r2SCAN predicts that the 99Ru nuclear gamma resonance (NGR) spectrum of monoclinic La2RuSn2 intermetallic [C2/m] has a Ru Mössbauer isomer shift with respect to ruthenium metal of -0.56 mm/s, a quadrupole coupling eQV_zz at the Ru site of -0.37 mm/s, an electric field gradient (EFG) Vzz at ruthenium nuclei of -4.79 ×10²¹ V/m² and a ruthenium electric field gradient (EFG) asymmetry parameter of 0.68.

r2SCAN+rVV10 shifted to the HSE06 gap predicts that Rb5LiO2Te [P4/mmm] has a long-wavelength refractive index of 1.79, an ε_inf of 3.21, an index of refraction at 589 nm of 1.92, a birefringence in the long-wavelength limit of 0.000, a birefringence Δn at 589 nm of 0.021 and an absorption threshold for vertical transitions at α = 1 μm⁻¹ of 2.29 eV.

r2SCAN gives tetragonal rubidium potassium magnesium hydride Rb2KMg2H7 [I4/mmm] a VB1–VB2 splitting of 0.18 eV.

r2SCAN+U+rVV10 shifted to the HSE06 gap gives monoclinic manganese aluminum bromide MnAlBr6 [C2/m] a refractive index along the b axis at 589 nm of 1.62, an index of refraction for 589 nm light polarized perpendicular to the bc-plane of 1.90 and a refractive index at 589 nm for light polarized along c of 2.22.

r2SCAN gives Na4SeS [P4/mmm] an E_form of -1.27 eV/atom.

r2SCAN+rVV10 gives CsBr4Cl [I41/amd] a Cs 5p PDOS per atom integrated over occupied states of 6.0, a barycentre of the filled part of the Cs 5p band referenced to the valence band edge Ev of -7.31 eV, a Br 4p PDOS per atom integrated over occupied states of 5.1, a barycentre of the filled part of the Br 4p band referenced to the valence band edge Ev of -2.00 eV, a Cl 3p PDOS per atom integrated over occupied states of 5.3 and a barycentre of the filled part of the Cl 3p band referenced to the valence band edge Ev of -1.62 eV.

r2SCAN gives tetragonal Mn3Pt12Ag intermetallic [P4/mmm] an E_form of -0.39 eV/atom.

r2SCAN+rVV10 gives tetragonal copper chromium sulfide Cu2CrS4 [I-42m] a rigidity modulus of 21.9 GPa, a modulus of elasticity of 54.4 GPa, a Poisson ratio (ν) of 0.24, a density ρ of 3.77 g cm⁻³, a bulk modulus under hydrostatic loading of 28.3 GPa and a universal anisotropy of 2.3.

r2SCAN predicts that rhombohedral lithium osmium oxide Li6OsO6 [R-3] has an E above hull of 0.0 meV per atom, an atomization energy per atom of 4.54 eV/atom, a density ρ of 4.52 g cm⁻³ and an energy of formation including the spin-orbit interaction of -1.879 eV/atom.

r2SCAN gives trigonal Hf10AuSn7 intermetallic [P-31m] an absorptive part of the interband relative permittivity at 3 eV of 15 and an absorptive part of the interband relative permittivity at 5 eV of 13.

r2SCAN predicts that monoclinic Ba3Mg2Zn4 intermetallic [C2/m] has a 44 component of the elastic stiffness tensor in Voigt notation of 12.9 GPa, a 55 component of the elastic stiffness tensor in Voigt notation of 9.8 GPa, a 66 component of the elastic stiffness tensor in Voigt notation of 16.9 GPa, a 15 component of the elastic stiffness tensor in Voigt notation of 0.4 GPa, a 25 component of the elastic stiffness tensor in Voigt notation of -1.2 GPa and a 35 component of the elastic stiffness tensor in Voigt notation of 2.3 GPa.

r2SCAN predicts that trigonal strontium nickel zinc arsenide Sr3Ni2Zn2As4 [P-3m1] has an absolute value of eQV_zz/h at the zinc nucleus of 5.29 MHz and a frequency of the uppermost Zn NQR line of 1.59 MHz.

r2SCAN gives La10Sn3As3 [P-62m] a ρλ product along the least favorable axis of 50.0 ×10⁻¹⁶ Ω m² and a transport spin polarization of 17 %.

r2SCAN+U predicts that NaMoP2O7 [P21/c] has an average Bader charge of Na of 0.91 e, an average Bader charge of Mo of 2.13 e, an average Bader charge of P of 3.89 e and an average Bader charge of O of -1.54 e.

r2SCAN gives Cu2RhTeO6 [P-1] a valence band effective density of states Nv at 300 K of 2.7e+20 cm^-3, an E(VB) − E(VB−1) in the spin channel of the valence-band maximum of 0.03 eV and an absolute energy difference between the majority- and minority-spin VBMs of 0.27 eV.

r2SCAN+rVV10 predicts that orthorhombic cesium lithium barium bromide Cs2LiBaBr5 [Cmc21] has a VB1–VB2 splitting of 0.00 eV.